Computed values

According to r²SCAN, of the electrons alone, at long wavelengths, thallium bismuth diselenide in R-3m has a double refraction of 0.115 and a refractive index n of 4.078.
At the r²SCAN, of the electrons alone, at long wavelengths level, LiBr2 in I4/mmm shows a double refraction of 0.482 and a refractive index n of 1.803.
According to r²SCAN, of the electrons alone, at long wavelengths, LaCuGeTe2Se in Cmcm has a double refraction of 0.212 and a refractive index n of 3.833.
At the r²SCAN, of the electrons alone level, PbSb2O6-type calcium metaantimonate in P-31m shows a double refraction of 0.178 and a refractive index n of 1.836.
According to r²SCAN, of the electrons alone, at long wavelengths, rubidium hexafluoroarsenate(V) in R-3 has a double refraction of 0.011 and a refractive index n of 1.421.
At the r²SCAN, of the electrons alone, at long wavelengths level, Ba3WO5Cl2 in Amm2 shows a double refraction of 0.083 and a refractive index n of 1.841.
According to r²SCAN, of the electrons alone, at long wavelengths, Bi2OS2 in P4/nmm has a double refraction of 1.096 and a refractive index n of 3.682.
According to r²SCAN, of the electrons alone, at long wavelengths, Bi2TeO4Br2 in I4/mmm has a double refraction of 0.352 and a refractive index n of 2.580.
According to r²SCAN, of the electrons alone, at long wavelengths, NaGaI2 in Cmcm has a double refraction of 0.382 and a refractive index n of 2.424.
At the r²SCAN, of the electrons alone, at long wavelengths level, Hf3Cl10 in P-1 shows a double refraction of 0.862 and a refractive index n of 2.031.
At the r²SCAN, of the electrons alone, at long wavelengths level, CsZn2Cl5 in P31m shows a double refraction of 0.022 and a refractive index n of 1.683.
At the r²SCAN, of the electrons alone, at long wavelengths level, MgCuP in Pnma shows a double refraction of 0.106 and a refractive index n of 3.640.
At the r²SCAN, of the electrons alone, at long wavelengths level, lithium trifluoroberyllate in R-3 shows a double refraction of 0.008 and a refractive index n of 1.299. Experimentally, LiBeF3 (phase not stated) has a refractive index of 1.35.
At the r²SCAN, of the electrons alone, at long wavelengths level, TlCNO in Ima2 shows a double refraction of 0.152 and a refractive index n of 2.084.
According to r²SCAN, of the electrons alone, at long wavelengths, AlPO4 in C2221 has a double refraction of 0.006 and a refractive index n of 1.494. Measurements on AlPO4 (berlinite, hexagonal, P3121) find a refractive index of 1.529 (at 589 nm).
According to r²SCAN, of the electrons alone, at long wavelengths, RbNaTiTe3 in Cmcm has a double refraction of 0.817 and a refractive index n of 2.587.
At the r²SCAN, of the electrons alone, at long wavelengths level, beta-tin(II) sulfide in Cmcm shows a double refraction of 1.029 and a refractive index n of 4.070. In experiments on SnS (orthorhombic), the refractive index is 3.6 (single crystal, infrared, extrapolated to zero wavelength, excluding lattice and free-carrier parts, infrared reflection).
At the r²SCAN, of the electrons alone, at long wavelengths level, LiSrAs in Pnma shows a double refraction of 0.054 and a refractive index n of 2.764.
According to r²SCAN, of the electrons alone, Li2Br3(ClO4) in P2 has a double refraction of 0.434 and a refractive index n of 1.675.
According to r²SCAN, of the electrons alone, at long wavelengths, LiScTe2 in P-3m1 has a double refraction of 0.436 and a refractive index n of 3.116.
According to r²SCAN, of the electrons alone, at long wavelengths, KCuSe in P6_3/mmc has a double refraction of 0.895.
According to r²SCAN, of the electrons alone, at long wavelengths, PbZnTe2 in P3m1 has a double refraction of 0.087 and a refractive index n of 3.346.
According to r²SCAN, of the electrons alone, at long wavelengths, titanium(IV) oxysulfate in Cc has a double refraction of 0.230 and a refractive index n of 1.912.
At the HSE06, of the electrons alone, at long wavelengths level, barium diazide in C2/m shows a double refraction of 0.462 and a refractive index n of 1.622.